Calculated properties

1. gas-phase reaction Al(CH3)3 + cyclo[OSiH2OSiH2] → Al(OSiH2OSiH2CH3)(CH3)2, second reactant: a molecular model of a siloxane ring of two Si; surface modeled: silica: transition-state theory with Eckart tunneling on CCSD(T)//ωB97X-D3(BJ) (remark: not checked against measurements; overstated, as the saddle lies below the reactants) log10 of the bimolecular rate constant in cm³/(molecule·s) at 100 °C (high-pressure limit) -9.5, log10 of the bimolecular rate constant in cm³/(molecule·s) at 200 °C (high-pressure limit) -9.6, log10 of the bimolecular rate constant in cm³/(molecule·s) at 300 °C (high-pressure limit) -10.2, log10 of the bimolecular rate constant in cm³/(molecule·s) at 400 °C (high-pressure limit) -10.7
2. gas-phase ligand-exchange reaction ScBr$_{3}$ + SiH$_{2}$Cl$_{2}$ → ScBr$_{2}$Cl + SiH$_{2}$BrCl: transition-state theory with Eckart tunneling on PW6B95-D3(BJ)//ωB97X-D3(BJ) (remark: not checked against measurements) log10 of the bimolecular rate constant in cm³/(molecule·s) at 100 °C (high-pressure limit) -16.1, log10 of the bimolecular rate constant in cm³/(molecule·s) at 200 °C (high-pressure limit) -15.8, log10 of the bimolecular rate constant in cm³/(molecule·s) at 300 °C (high-pressure limit) -15.6, log10 of the bimolecular rate constant in cm³/(molecule·s) at 400 °C (high-pressure limit) -15.4
3. the gas-phase oxidative addition Rh(acac) + H2 → RhH2(acac), acac: acetylacetonate: transition-state theory with Eckart tunneling on PW6B95-D3(BJ)//ωB97X-D3(BJ) (remark: the same calculation in ωB97M-V missed its lab check on rates; in ωB97M-V at 300 °C it's limited by collisions, so only an upper bound; a ground state's spin is unsure; a lower saddle may exist; needs a change of spin, so may be far slower; overstated, as the saddle lies below the reactants; may be far slower at low pressure) log10 k (k in cm³ molecule⁻¹ s⁻¹, 100 °C, singlet path, high-pressure limit) -8.8, log10 k (k in cm³ molecule⁻¹ s⁻¹, 200 °C, singlet path, high-pressure limit) -8.8, log10 k (k in cm³ molecule⁻¹ s⁻¹, 300 °C, singlet path, high-pressure limit) -8.7, log10 k (k in cm³ molecule⁻¹ s⁻¹, 400 °C, singlet path, high-pressure limit) -8.8
4. gas-phase ligand-exchange reaction TaBr$_{5}$ + AlH$_{3}$ → TaHBr$_{4}$ + AlH$_{2}$Br: transition-state theory with Eckart tunneling on ωB97M-V//ωB97X-D3(BJ) (remark: not checked against measurements; in ωB97M-V at 300 °C it's limited by collisions, so only an upper bound; overstated, as the saddle lies below the reactants) log10 of the bimolecular rate constant in cm³/(molecule·s) at 100 °C (high-pressure limit) -9.4, log10 of the bimolecular rate constant in cm³/(molecule·s) at 200 °C (high-pressure limit) -9.3, log10 of the bimolecular rate constant in cm³/(molecule·s) at 300 °C (high-pressure limit) -9.3, log10 of the bimolecular rate constant in cm³/(molecule·s) at 400 °C (high-pressure limit) -9.3